Simulation summary

Formula, Space group, Functional, Result
ScZrPdAu, Pmm2, r²SCAN, ρλ along the worst axis 25.0 ×10⁻¹⁶ Ω m²
Y4GeTe3, I4/mmm, r2SCAN+rVV10, ρλ along the worst axis 30.5 ×10⁻¹⁶ Ω m²
Ba-Pt-In compound BaPt3In4, #123, r²SCAN, ρλ along the worst axis 22.0 ×10⁻¹⁶ Ω m²
SrRh4Ga6, P-6m2, r²SCAN, ρλ along the worst axis 22.2 ×10⁻¹⁶ Ω m²
La-Ru compound La5Ru2, #15, r²SCAN, ρλ along the worst axis 34.4 ×10⁻¹⁶ Ω m²
Pt-Cu-Au compound PtCuAu6, #123, r²SCAN, ρλ along the worst axis 12.5 ×10⁻¹⁶ Ω m²
Hf4GeAs, #124, r²SCAN, ρλ along the worst axis 45.6 ×10⁻¹⁶ Ω m²
La-Ni-Pd-Ga compound LaNi3PdGa, #10, r²SCAN, ρλ along the worst axis 29.8 ×10⁻¹⁶ Ω m²
Sc8As4PS3, #166, r²SCAN, ρλ along the worst axis 17.5 ×10⁻¹⁶ Ω m²
HfGaAl, Imma, r²SCAN, ρλ along the worst axis 45.2 ×10⁻¹⁶ Ω m²
Y5Pt2O12 (yttrium platinum oxide), #12, r²SCAN, ρλ along the worst axis 357 ×10⁻¹⁶ Ω m²; spin polarization P of the electric current -99 %
Sr6ZnN (strontium zinc nitride), #12, r2SCAN+rVV10, ρλ along the worst axis 56.2 ×10⁻¹⁶ Ω m²; spin polarization P of the electric current 0.0 %
Li-Sn compound Li2Sn, #63, r²SCAN, ρλ along the worst axis 360 ×10⁻¹⁶ Ω m²
Cu2PuS3 (copper plutonium sulfide), #11, r2SCAN+rVV10, ρλ along the worst axis 403 ×10⁻¹⁶ Ω m²; spin polarization P of the electric current 89 %
MgHf2C (magnesium hafnium carbide), #166, r²SCAN, ρλ along the worst axis 30.5 ×10⁻¹⁶ Ω m²
Ca-Pd-Bi compound Ca6Pd2Bi, #71, r²SCAN, ρλ along the worst axis 55.2 ×10⁻¹⁶ Ω m²
Sc2Ni, C2/m, r²SCAN, ρλ along the worst axis 40.0 ×10⁻¹⁶ Ω m²; spin polarization P of the electric current 27 %
Ca2InSi (calcium indium silicide), #11, r²SCAN, ρλ along the worst axis 79.4 ×10⁻¹⁶ Ω m²
Ti8CO4, #115, r²SCAN, ρλ along the worst axis 19.5 ×10⁻¹⁶ Ω m²
Y2HfAlN (yttrium hafnium aluminum nitride), #123, r²SCAN, ρλ along the worst axis 15.8 ×10⁻¹⁶ Ω m²
Ti-Cr-Ru compound Ti5CrRu6, #71, r²SCAN, ρλ along the worst axis 28.9 ×10⁻¹⁶ Ω m²; spin polarization P of the electric current -36 %
Ba-Pt-Au compound BaPt3Au2, #191, r²SCAN, ρλ along the worst axis 20.4 ×10⁻¹⁶ Ω m²
Ta-Nb compound TaNb8, #139, r²SCAN, ρλ along the worst axis 5.22 ×10⁻¹⁶ Ω m²
Ti-Ta-Al compound Ti2TaAl, #63, r²SCAN, ρλ along the worst axis 22.9 ×10⁻¹⁶ Ω m²